| Formula | Symmetry | Functional | Result |
|---|---|---|---|
| inverse Heusler Mn2RhGa | - | r2SCAN | mean Bader charge (Mn) 0.51 e; mean Bader charge (Rh) -1.08 e; mean Bader charge (Ga) 0.06 e |
| tetragonal Cr1 Fe2 Pt1 | I4/mmm | r2SCAN | mean Bader charge (Cr) 0.80 e; mean Bader charge (Fe) 0.30 e; mean Bader charge (Pt) -1.40 e |
| trigonal Ca1 Ge1 O6 Pt1 | P-31c | r2SCAN | mean Bader charge (Ca) 1.67 e; mean Bader charge (Pt) 1.94 e; mean Bader charge (Ge) 2.52 e; mean Bader charge (O) -1.02 e |
| Y2CuP2O | C2/m | r2SCAN | mean Bader charge (Y) 1.97 e; mean Bader charge (Cu) 0.08 e; mean Bader charge (P) -1.29 e; mean Bader charge (O) -1.44 e |
| tetragonal Ba1 Mg30 Ni1 O32 | P4/mmm | r2SCAN+U | mean Bader charge (Ba) 1.35 e; mean Bader charge (Mg) 1.74 e; mean Bader charge (Ni) 1.25 e; mean Bader charge (O) -1.72 e |
| tetragonal Ca1 Zn12 | I4/mmm | r2SCAN | mean Bader charge (Ca) 1.34 e; mean Bader charge (Zn) -0.11 e |
| tetragonal Cu1 Sc1 Y2 | P4mm | r2SCAN | mean Bader charge (Y) 0.58 e; mean Bader charge (Sc) 0.83 e; mean Bader charge (Cu) -1.91 e |
| UNiAl | P-62m | r2SCAN | mean Bader charge (U) 1.11 e; mean Bader charge (Ni) -1.87 e; mean Bader charge (Al) 0.76 e |
| NaTc12Br25 | P-1 | r2SCAN+rVV10 | mean Bader charge (Na) 0.89 e; mean Bader charge (Tc) 0.75 e; mean Bader charge (Br) -0.40 e |
| monoclinic Ag3 Cu3 Zn2 | Pm | r2SCAN | mean Bader charge (Cu) 0.01 e; mean Bader charge (Ag) -0.21 e; mean Bader charge (Zn) 0.30 e |
| monoclinic Li3 Mg2 Se6 U1 | C2/m | r2SCAN | mean Bader charge (Li) 0.90 e; mean Bader charge (Mg) 1.69 e; mean Bader charge (U) 2.03 e; mean Bader charge (Se) -1.35 e |
| tetragonal In1 Mg6 Zn1 | P4/mmm | r2SCAN | mean Bader charge (Mg) 1.00 e; mean Bader charge (Zn) -2.85 e; mean Bader charge (In) -3.15 e |
| monoclinic Mg4 Sr5 | C2/m | r2SCAN | mean Bader charge (Sr) 1.13 e; mean Bader charge (Mg) -1.41 e |
| KNa4GeAs3 | Pnma | r2SCAN+rVV10 | mean Bader charge (K) 0.76 e; mean Bader charge (Na) 0.81 e; mean Bader charge (Ge) 0.14 e; mean Bader charge (As) -1.39 e |
| tetragonal Ag1 Au2 Mg1 | I4/mmm | r2SCAN | mean Bader charge (Mg) 1.63 e; mean Bader charge (Ag) -0.09 e; mean Bader charge (Au) -0.77 e |
| monoclinic As1 Pd8 Si2 | C2/m | r2SCAN | mean Bader charge (Pd) -0.26 e; mean Bader charge (Si) 0.97 e; mean Bader charge (As) 0.11 e |